{"compound": "hydroxylated hexagonal La2O3(0001), with 10.0 OH per nm²", "system": "reaction O-H* + InMe3 → O-InMe2* + CH4 (first ligand exchange), 1.20 nm² cell", "method": "HSE06-D3(BJ)//r2SCAN+rVV10", "remark": "r2SCAN+rVV10 missed its lab check on barriers; other bonds change too", "reverse barrier (from the adsorbed products) [eV]": 1.29}
{"compound": "gas-phase reaction AlMe2Et → AlHMe2 + C2H4", "method": "transition-state theory on r2SCAN-D4//PBE0-D3(BJ)", "remark": "not checked against measurements; the saddle lies below the separated products", "log10 of the high-pressure rate constant in s⁻¹ (200 °C)": -0.7, "log10 of the high-pressure rate constant in s⁻¹ (300 °C)": 1.6}
{"compound": "grain boundary diffusion of F along the Σ3(111)[1-10] symmetric tilt boundary of fcc Ir", "method": "DFT (r2SCAN)", "remark": "this method missed its lab check", "segregation energy from its most stable site in bulk Ir (negative if bound) [eV]": -0.27}
{"compound": "CCCC(CF)O* → CCCC(C)O* + F* on Al/Cu-terminated θ-CuAl2(101)", "method": "RPBE//rev-vdW-DF2", "remark": "the surface itself rearranges; the barrier may be far too high, as the top wasn't joined to the reactant; no saddle, as the path falls straight to the products", "energy of the proposed path's top above the adsorbed reactant [eV]": 0.67}